First-principles data

crystal & space group & system & functional & remark & result & measured \\
\hline
RuPt & P4/mmm & Ir substituting for Ru, under -1.6% of biaxial strain in the (001) plane, 1 in 16 & GGA-PBEsol & - & lattice constant a 2.656 Å; lattice constant c 3.939 Å; mean distance from the doped site to its 12 nearest neighbours 2.711 Å; change in volume per atom 0.077 % & - \\
H2NiO2 & P-3m1 & sheet, 1 layer & rev-vdW-DF2 & - & ionization potential 2.56 eV & - \\
Zr2Mo3WN6 & Cm & - & PET-MAD-S 1.6 (machine-learned potential) & - & transverse speed of sound in a polycrystal 3.887 km/s; elastic Debye temperature 581.5 K & - \\
CoNi2Si6 & Fmmm & - & LAK & - & calculated band gap 0.00 eV & - \\
Ni4InSb & P-6m2 & (11-20) surface, 4.2 Å film & vdW-DF-cx & - & density of states within about 0.2 eV of the Fermi level 1.073 states/eV per atom & - \\
L12 Fe3Ge & - & As on the Ge site (As_Ge), 25% As & LAK & - & density of states within about 0.4 eV of the Fermi level 0.372 states/eV per atom; spin polarisation near the Fermi level -6.63 %; net spin moment of the cell 32 μB; largest spin moment on one atom 2.751 μB & - \\
InGa6Sb7 & Imm2 & Se on the Sb site (Se_Sb) (site 2 of 4), 7.14% Se & GGA-PBEsol & - & lattice constant a 4.374 Å; lattice constant b 30.50 Å; lattice constant c 6.158 Å; mean distance from the doped site to its 4 nearest neighbours 2.610 Å; change in volume per atom -0.110 % & - \\
SiO2 & C2 & neutral Si self-interstitial (Si_i), 24-atom cell & GGA-PBE & - & calculated widest gap near the Fermi level 2.955 eV; calculated gap between filled and empty levels 2.955 eV & undoped SiO2 (phase not stated): band gap 9.0 eV (indirect) \\
hcp Mn & P63/mmc & (0001) surface, 12.0 Å film & GGA-PBEsol & doubtful & work function 5.07 eV & Mn (I-43m): work function 3.76 eV (photoelectric) \\
(010)-oriented Hf2TiCN2 surface & Imm2 & 11.3 Å film & PBE+rVV10L & doubtful: it includes the strain energy of another functional's geometry & surface energy 1.85 J/m² & - \\
NbS2 & R-3m & sheet, 3 layers & PBE+D3(BJ) & - & density of states within about 0.2 eV of the Fermi level 0.573 states/eV per atom & - \\
(010)-oriented Ga3AlN2P2 surface & Cm & 5.3 Å film & GGA-PBEsol & - & ionization potential 5.40 eV & - \\
SiGe5N8 & Cc & - & MACE-MPA-0 (machine-learned potential) & - & shear modulus (Hill average) 85.70 GPa; Young's modulus (Hill average) 218.6 GPa & - \\
(101)-oriented defect stannite ZnGa2S4 surface & - & 9.3 Å film & PBE+D3(BJ) & - & electron affinity 3.82 eV & - \\
MgFeF4 & Cmmm & (100) surface, 10.0 Å film & GGA-PBEsol & - & largest spin moment on one atom 3.446 μB & - \\
GaSe & - & sheet & GGA-PBEsol & - & lattice constant a 3.757 Å; height between the outermost atoms 4.805 Å & - \\
WMoO6 & P4cc & - & DFT-LDA & - & hole mass (harmonic mean over directions) 1.735 m_e & - \\
(11-20)-oriented FeCo2Ni4 surface & R-3m & 6.1 Å film & GGA-PBEsol & - & density of states within about 0.2 eV of the Fermi level 1.197 states/eV per atom; spin polarisation near the Fermi level -71.18 %; largest spin moment on one atom 2.913 μB & - \\
AuCuIn8 & C222 & (010) surface, 6.1 Å film & GGA-PBE & doubtful & density of states within about 0.2 eV of the Fermi level 0.492 states/eV per atom & - \\
SnGe7Se5S3 & Pm & - & DFT-LDA & - & hole mass (harmonic mean over directions) 0.366 m_e & - \\
H2CdO2 & - & P on the O site (P_O) in a sheet, 25% P & RPBE & doubtful & net spin moment of the cell 0.143 μB; largest spin moment on one atom 0.045 μB & - \\
Si5GeN8 & I-4 & - & GGA-PBEsol & - & mean electron mass 0.64 electron masses & - \\
GaAlSb2 & P3m1 & (11-20) surface, 11.0 Å film & PBE0@PBE & - & calculated band gap 2.02 eV & - \\
Ta4As3P & C2 & neutral missing Ta atom (V_Ta) (site 2 of 3), 32-atom cell, from the pure elements & PET-MAD-S 1.6 (machine-learned potential) & - & defect formation energy 1.97 eV & - \\